{"formula": "Pca2₁ HfO2 with 6.25% Sn on the cation sites", "case": "(001) film at -2% biaxial strain, one quasi-random Hf30Sn2O64 cell, lowest unconstrained path found for polarization reversal in 32 formula units", "xc": "HSE06 on r2SCAN+rVV10 geometries", "theoretical energy band gap (at the transition state) [eV]": 5.8}
{"formula": "layered hexagonal (held flat) ZnO with Be on 25% of the cation sites", "case": "clamped to the wurtzite phase's (0001) plane at +3% biaxial strain, one quasi-random Zn36Be12O48 cell", "xc": "HSE06 on r2SCAN+rVV10 geometries", "remark": "this method missed its lab check", "theoretical energy band gap (counting any defect levels) [eV]": 3.5}
{"formula": "zincblende ZnS with 41.7% Cd cation substitution", "case": "stress-free, one quasi-random Zn28Cd20S48 cell", "xc": "r2SCAN+rVV10", "remark": "the same calculation in HSE06 missed its lab check", "theoretical energy band gap (counting any defect levels) [eV]": 2.1}
{"formula": "polar Pca2₁ Hf0.5Zr0.5O2 with cation-site fractions of 3.12% Sc and 3.12% P", "case": "stress-free, one quasi-random Hf15Zr15ScPO64 cell, lowest unconstrained path found for polarization reversal in 32 formula units", "xc": "HSE06 on r2SCAN+rVV10 geometries", "theoretical energy band gap (at the transition state) [eV]": 5.6}
{"formula": "vanadium and nitrogen co-doped monoclinic ZrO2 (P21/c) with cation-site and anion-site dopant fractions of 12.5% and 6.25% respectively", "case": "stress-free, one quasi-random Zr28V4O60N4 cell", "xc": "HSE06 on r2SCAN+rVV10 geometries", "remark": "not checked against measurements", "theoretical energy band gap (counting any defect levels) [eV]": 3.7}
{"formula": "Hf0.25Zr0.75O2:Mg (Pca2₁, 6.25% cation-site substitution, 3.12% of O sites vacant for charge balance)", "case": "stress-free, one quasi-random Zr23Hf7Mg2O62 cell, uniform polarization reversal through the tetragonal structure", "xc": "HSE06 on r2SCAN+rVV10 geometries", "theoretical energy band gap (at the transition state) [eV]": 5.5}
{"formula": "polar Pca2₁ Hf0.5Zr0.5O2 with cation-site fractions of 3.12% Y and 3.12% P", "case": "stress-free, one quasi-random Hf15Zr15YPO64 cell", "xc": "HSE06 on r2SCAN+rVV10 geometries", "remark": "not checked against measurements", "theoretical energy band gap (counting any defect levels) [eV]": 5.5}